Computed values

| formula | case | functional | remark | binding energy per unit area between the two layers [J/m2] |
|---|---|---|---|---|
| Bi₂Se₂Te | atomically thin sheet, 2L, parallel, top-layer Se over bottom-layer Bi | DFT-LDA | - | 0.236 |
| GeBi2SeTe3 | sheet, two layers, turned 180°, Se over Bi | r2SCAN+rVV10 | doubtful: it includes the strain energy of another functional's geometry | 0.267 |
| Cd₂PCl | atomically thin sheet, 2L, parallel orientation, Cd eclipsing Cd | SevenNet-0+D3(BJ) (machine-learned potential) | - | 0.198 |
| SnBiSbTe4 | sheet, two layers, turned 180°, Te over Te | DFT-LDA | - | 0.132 |
| LaLuGeI₂ | atomically thin sheet, 2L, parallel orientation, I eclipsing I | PBE+D3(BJ) | - | 0.169 |
| GaSe | atomically thin sheet, bilayer, one layer rotated by 180°, Se directly above Ga | r2SCAN+D3(BJ) | - | 0.253 |
| SnSSe | atomically thin sheet, 180°-twisted bilayer, Se-on-Se stacking | PBE+D3(BJ) | - | 0.331 |
| PtS₂ | atomically thin sheet, bilayer, one layer rotated by 180°, S over deeper-lying S | rev-vdW-DF2 | - | 0.351 |